Simulation summary

| Compound | Symmetry | Functional | Result |
|---|---|---|---|
| Au3Mn3Pd2 | No. 189 | r2SCAN with spin–orbit coupling | manganese orbital moment m_orb for the [0.91 1 0] spin direction 0.007 Bohr magnetons; orbital magnetic moment of manganese with spins along [4 −3 0] 0.008 Bohr magnetons |
| BiOSe2Y | No. 129 | r2SCAN shifted to the HSE06 gap with spin–orbit coupling | lowest photon energy with direct absorption coefficient α_dir ≥ 10 μm⁻¹ 1.17 eV |